crystal & symmetry & system & functional & remark & result \\
\hline
corundum-type gallia & - & Rh$_{Ga}$ center & DD-RSH-CAM & - & distance from the Rh atom to its nearest neighbour, O (charge +4) 1.88 Å; displacement of the Rh atom from the lattice site (charge +4) 0.23 Å; distance from the Rh atom to its nearest neighbour, O (charge +3) 1.87 Å; displacement of the Rh atom from the lattice site (charge +3) 0.21 Å; distance from the Rh atom to its nearest neighbour, O (charge +2) 1.79 Å; displacement of the Rh atom from the lattice site (charge +2) 0.15 Å \\
freestanding (101)-oriented tetragonal Hf$_{0.5}$Zr$_{0.5}$O$_{2}$ (P42/nmc) thin film with a thickness of 6 cation layers & - & indexed on a 3.6 × 3.6 × 5.2 Å cell, Hf and Zr in alternate planes, 1×2 cell, bare, doped with 1 Si for Hf per 90 Å² cell, dopants in the middle layers & r2SCAN+rVV10 & not checked against measurements & mean effective coordination number of Si 4.0; mean bond length of Si 1.682 Å; mean Bader charge of Si 3.20 e; mean change in the bond vectors far from the dopants 0.05 Å \\
C & Fd-3m & Ge on C's site next to a vacancy of C, charge +1, spin 1/2, about C2h symmetry & DD-PBE0 on HSE06 geometries & - & net spin on all the C atoms 1.01 electrons; net spin on all the Ge atoms -0.01 electrons \\
bilayer of H-MoSeTe (Se-Mo-Te from the bottom) with its upper layer shifted 5/6 of the cell's long diagonal from AbA AbA stacking & - & sites lettered from the bottom, anions in capitals, AbA BcB is at 1/3 & r2SCAN+rVV10 & not checked against measurements & energy relative to AbA BcB stacking 53.08 meV per unit cell; interlayer spacing between the facing atomic planes 3.769 Å; electrostatic potential step (vacuum above minus below) 1450.1 mV \\
adsorbed Rh(C$_{2}$H$_{4}$)(acac) on the rhodium (100) surface & - & acac: acetylacetonate & optB88-vdW//rev-vdW-DF2 & the same calculation in rev-vdW-DF2 missed its lab check & formation energy (against Rh(s), CH4(g), H2O(g) and H2(g)) 5.03 eV \\
rhombohedral perovskite lanthanum aluminum oxide & - & Ti$_{Al}$ center, charge state +1 & DFT (r2SCAN) & such values missed their lab check & initial-state O 1s binding-energy shift from the perfect crystal (mean over 6 atoms 1.9 Å from the defect's centre) 0.63 eV \\
ferroelectric Pca2_1 Hf$_{0.5}$Zr$_{0.5}$O$_{2}$(001) film sandwiched between Ti-terminated TiN(111) electrodes under short-circuit conditions & - & ordered-alloy film of 8 cation layers, rocksalt TiN strained to the film lattice, monodomain with sharp interfaces, P relative to cubic fluorite, 1/2 H added per outermost cation at the top interface, P directed toward the top electrode & RPBE on r2SCAN+rVV10 geometries & not checked against measurements; the reference film became distorted at an interface; includes any change in the interface's reconstruction & energy change from the stoichiometric interface (relative to H2 at 0 K, uncorrected) -0.59 eV per H added \\
Ru(0001) (clean) & - & band of the skeletal bend at Si bonded to three F and two Ru (mixed with the symmetric Ru-Si stretch of Si bonded to three F and two Ru; the higher in wavenumber of 2 such; one mode per cell) at the reacting site before the step F* + SiF3* → SiF4 (earlier: SiF4 dissociates at its bond to F), 1.0 nm² surface cell & r2SCAN+rVV10 & not checked against measurements & infrared intensity (per cell, field normal to the surface) 39 km/mol \\
Si2N2O & Cmc21 & Al on Si's site next to O on N's site, charge -1, spin 1/2, about C1 symmetry, nucleus: O with 2 Si at 1.62 to 1.63 Å, 1.62 Å from the atom with the most spin & hybrid DFT (HSE06) & this charge is never the stable one & principal ¹⁷O hyperfine value (smallest in size) -24.6 MHz; principal ¹⁷O hyperfine value (middle in size) -25.8 MHz; principal ¹⁷O hyperfine value (largest in size) -67.7 MHz; core-polarization part of the isotropic ¹⁷O hyperfine coupling 10.9 MHz \\
am-InGaZnO$_{4}$ with a surface OH concentration of 6.9 per nm² & - & C atom (in C3H7AlO; bonded to 3 H and C; one of 2 alike) of the adsorbed product of the step O-H* + O-AlMe(OiPr)* → (O)2Al(OiPr)* + CH4 (earlier: AlMe2(OiPr) monomer binds at O-H and loses Me as CH4), θ = 0.86 nm⁻² & HSE06 ΔSCF on r2SCAN+rVV10 geometries & its lab check passed, but had no case like this; one small patch, and a learned potential made the glass; the surface is metastable, as it has a lower form; the product may have lower forms & core-level C 1s binding energy (from the vacuum level of the adsorbate-free surface, calibrated to one measured line) 289.71 eV \\
titanium-doped Hf$_{0.5}$Zr$_{0.5}$O$_{2}$, orthorhombic, space group Pbcn (No. 60), 12.5% cation-site doping & - & epitaxially strained to the (111) plane of the polar phase at +2% biaxial strain, in its own lowest-energy orientation, single Hf$_{14}$Zr$_{14}$Ti$_{4}$O$_{64}$ SQS & r2SCAN+rVV10 & not checked against measurements & shortest edge of the pseudocubic cell 4.982 Å; middle edge of the pseudocubic cell 5.148 Å; longest edge of the pseudocubic cell 5.496 Å \\
CH2N adsorbed on Al/Ru-terminated RuAl(110) & - & - & RPBE//rev-vdW-DF2 & the same calculation in rev-vdW-DF2 missed its lab check & formation energy (against CH4(g), NH3(g) and H2(g)) 1.42 eV \\
the aqueous oxidation of the Si-Sb bond of SiH2(OH)-SbH2 (a cluster model of antimony-doped silicon) by H2SO5 & - & 3 further explicit waters, etchant at 1 mol/L, its parts already together, one-step oxidation & ωB97M-V/C-PCM//B3LYP-D4 & this method missed its lab check; the change with temperature is unreliable; a lower path may exist & log10 of the Eyring rate per bond in s⁻¹ (80 °C, 1 mol/L of preassociated etchant) 2.1; log10 of the Eyring rate per bond in s⁻¹ (130 °C, 1 mol/L of preassociated etchant) 2.3 \\
the reaction CH3CNHCH3* → CH3CNHCH2* + H* on Co/Si-terminated CoSi2(110) & - & - & harmonic transition-state theory on RPBE//rev-vdW-DF2 & - & log10 of the forward rate constant in s⁻¹ (200 °C) 3.3; log10 of the forward rate constant in s⁻¹ (300 °C) 4.9; log10 of the forward rate constant in s⁻¹ (400 °C) 6.1; log10 of the backward rate constant in s⁻¹ (300 °C, per site at unit coverages) 5.9 \\
dipalladium silicide & P-62m, #189 & vacancy-mediated Li diffusion, on the Pd sublattice, in a pair with one Pd vacancy & PBEsol on r2SCAN geometries & not checked against measurements & solute-vacancy binding energy (positive if they attract) 0.07 eV \\
β-Si3N4(0001) with 6.0 OH and 6.0 NH per nm² & - & ordered monolayer of the silanetriol C6H7F9O3Si (O-H* + R-Si(OH)3 → O-Si(OH)2R* + H2O, R = 1H,1H,2H,2H-perfluorohexyl), 2 molecules per nm², 1 per cell & BEEF-vdW on rev-vdW-DF2 geometries & this kind of calculation missed its lab check; such changes were mostly too negative; the silanes aren't cross-linked & change in work function on coating (the step in the vacuum level, with no band bending) -1.37 eV \\